We ran DFT-r2SCAN on WC-type zirconium monotelluride and found that its calculated density is 7.49 g/cm^3, its formation energy with respect to competing phases is -26 meV/atom, its cohesive energy E_c is 5.02 eV/atom and its Fermi-level density of states is 0.12 per eV per atom.
We ran DFT-r2SCAN on Ca2CuAlO4 (P4/mmm) and found that its calculated density is 3.87 g/cm^3, its formation energy with respect to competing phases is 75 meV/atom and its cohesive energy E_c is 5.57 eV/atom.
When Li1 Ni3 Sn2 (Pnnm, orthorhombic) is calculated with DFT-r2SCAN, the calculated density is 8.23 g/cm^3, the formation energy with respect to competing phases is 42 meV/atom, the cohesive energy E_c is 3.88 eV/atom and the Fermi-level density of states is 0.31 per eV per atom.
We ran DFT-r2SCAN on TiTaVIr3Ge2Bi (Cm) and found that its calculated density is 12.26 g/cm^3, its formation energy with respect to competing phases is 84 meV/atom and its cohesive energy E_c is 5.97 eV/atom.
When Sc2Co3Si5 (C2/c) is calculated with DFT-r2SCAN, the calculated density is 4.99 g/cm^3, the formation energy with respect to competing phases is -3 meV/atom, the cohesive energy E_c is 5.24 eV/atom and the Fermi-level density of states is 0.28 per eV per atom.
When Nb4 O11 (C2, monoclinic) is calculated with DFT-r2SCAN, the calculated density is 5.18 g/cm^3, the formation energy with respect to competing phases is 122 meV/atom and the cohesive energy E_c is 6.38 eV/atom.
When Fe3 Pd5 (Cmmm, orthorhombic) is calculated with DFT-r2SCAN, the calculated density is 10.32 g/cm^3, the formation energy with respect to competing phases is 19 meV/atom, the cohesive energy E_c is 4.45 eV/atom and the Fermi-level density of states is 0.61 per eV per atom.
When Ba1 Rh2 Se4 (P21/m, monoclinic) is calculated with DFT-r2SCAN, the calculated density is 6.14 g/cm^3, the formation energy with respect to competing phases is 32 meV/atom and the cohesive energy E_c is 4.30 eV/atom.
When AcVO4 (P6222) (no spin) is calculated with DFT-r2SCAN, the calculated density is 4.94 g/cm^3 and the cohesive energy E_c is 6.50 eV/atom.
We ran DFT-r2SCAN on K2 Pd1 S12 Si5 (P4/mbm, tetragonal) and found that its calculated density is 2.13 g/cm^3, its formation energy with respect to competing phases is -2 meV/atom and its cohesive energy E_c is 4.14 eV/atom.
When Ce1 Fe1 Ge2 (P21/m, monoclinic) is calculated with DFT-r2SCAN, the calculated density is 7.26 g/cm^3, the formation energy with respect to competing phases is 33 meV/atom, the cohesive energy E_c is 4.61 eV/atom and the Fermi-level density of states is 0.54 per eV per atom.
We ran DFT-r2SCAN on Hf4 O37 S1 Zr16 (P1, triclinic) and found that its calculated density is 6.60 g/cm^3, its formation energy with respect to competing phases is 82 meV/atom and its cohesive energy E_c is 7.45 eV/atom.
We ran DFT-r2SCAN on Sr2GaTaO6 (I4/m) and found that its calculated density is 7.05 g/cm^3, its formation energy with respect to competing phases is -36 meV/atom and its cohesive energy E_c is 6.17 eV/atom.
We ran DFT-r2SCAN on Pd3Cu2 (R-3m) and found that its calculated density is 10.82 g/cm^3, its formation energy with respect to competing phases is 29 meV/atom, its cohesive energy E_c is 4.08 eV/atom and its Fermi-level density of states is 0.76 per eV per atom.
We ran DFT-r2SCAN on α-MoO3 (Pnma) and found that its calculated density is 4.60 g/cm^3 and its cohesive energy E_c is 5.58 eV/atom. Measurements on it find a density of 4.71 g/cm³ (molybdite, 299 K, X-ray density) and a cohesive energy of 2136 kJ/mol, or 5.535 eV per atom (orthorhombic, atomization energy at 0 K).
When K1 Nb1 O6 Te1 (P312, trigonal) is calculated with DFT-r2SCAN, the calculated density is 4.12 g/cm^3, the formation energy with respect to competing phases is 60 meV/atom and the cohesive energy E_c is 4.93 eV/atom.
When Ba1 Cr5 Se6 Te2 (C2/m, monoclinic) is calculated with DFT-r2SCAN, the calculated density is 5.81 g/cm^3, the formation energy with respect to competing phases is 33 meV/atom, the cohesive energy E_c is 3.74 eV/atom and the Fermi-level density of states is 0.40 per eV per atom.
We ran DFT-r2SCAN on Mo3 Ni1 Pt2 (Pmma, orthorhombic) and found that its calculated density is 14.09 g/cm^3, its formation energy with respect to competing phases is 30 meV/atom, its cohesive energy E_c is 5.68 eV/atom and its Fermi-level density of states is 0.75 per eV per atom.
We ran DFT-r2SCAN on Au2 Hf4 Zn1 (I4/mmm, tetragonal) and found that its calculated density is 14.33 g/cm^3, its formation energy with respect to competing phases is 45 meV/atom, its cohesive energy E_c is 5.25 eV/atom and its Fermi-level density of states is 0.67 per eV per atom.
When Hf1 N11 Y8 (P4mm, tetragonal) is calculated with DFT-r2SCAN, the calculated density is 5.85 g/cm^3, the formation energy with respect to competing phases is 108 meV/atom, the cohesive energy E_c is 6.28 eV/atom and the Fermi-level density of states is 0.11 per eV per atom.
When C1 N4 Sc3 Th1 Zr1 (C2/m, monoclinic) is calculated with DFT-r2SCAN, the calculated density is 6.64 g/cm^3, the formation energy with respect to competing phases is 100 meV/atom, the cohesive energy E_c is 6.80 eV/atom and the Fermi-level density of states is 0.14 per eV per atom.
When Sb14 Te3 (P-3m1, trigonal) is calculated with r2SCAN+D4, the calculated density is 5.85 g/cm^3, the formation energy with respect to competing phases is 45 meV/atom and the Fermi-level density of states is 0.12 per eV per atom.
We ran DFT-r2SCAN on AlSb (P63mc) and found that its calculated density is 4.19 g/cm^3, its formation energy with respect to competing phases is -267 meV/atom and its cohesive energy E_c is 3.34 eV/atom. Experiment gives AlSb (F-43m) a density of 4.26 g/cm³ (300 K) and a cohesive energy of 3.6 eV per atom (enthalpy of atomisation).
When PbLa2Se4 (I-42d) is calculated with r2SCAN+rVV10, the calculated density is 7.04 g/cm^3, the formation energy with respect to competing phases is 9 meV/atom and the cohesive energy E_c is 5.06 eV/atom.